Simulation summary

## hexagonal Sc$_2$In (space group No. 194)
AM05 results
remark: doubtful: it includes the strain energy of another functional's geometry
enthalpy of formation: -0.41 eV per atom